Computed values

IrSbAs (P2$_1$/c); r2SCAN shifted to the HSE06 gap; calculated absorption threshold measured from the band-gap energy: 0.20 eV; direct optical absorption onset E$_{onset}$ at 10 μm⁻¹: 1.79 eV; α at 589 nm (direct transitions only): 27 per μm; ideal solar conversion efficiency of a 0.5 micron thick PV cell without phonon-assisted absorption: 27.6 %
Li2In2Se3S (C2); r2SCAN+rVV10 shifted to the HSE06 gap; calculated absorption threshold measured from the band-gap energy: 0.09 eV; direct optical absorption onset E$_{onset}$ at 10 μm⁻¹: 3.51 eV; α at 589 nm (direct transitions only): 0.00 per μm; ideal solar conversion efficiency of a 0.5 micron thick PV cell without phonon-assisted absorption: 7.3 %
C$_{12}$H$_{15}$ClN$_4$O$_7$ (P$\bar{1}$); r2SCAN+rVV10 shifted to the HSE06 gap; calculated absorption threshold measured from the band-gap energy: 0.00 eV; direct optical absorption onset E$_{onset}$ at 10 μm⁻¹: 2.34 eV; α at 589 nm (direct transitions only): 0.00 per μm; ideal solar conversion efficiency of a 0.5 micron thick PV cell without phonon-assisted absorption: 13.1 %
MoTeSe (P6$_3$mc); r2SCAN+rVV10 shifted to the HSE06 gap; calculated absorption threshold measured from the band-gap energy: 0.48 eV; direct optical absorption onset E$_{onset}$ at 10 μm⁻¹: 1.77 eV; α at 589 nm (direct transitions only): 23 per μm; ideal solar conversion efficiency of a 0.5 micron thick PV cell without phonon-assisted absorption: 18.9 %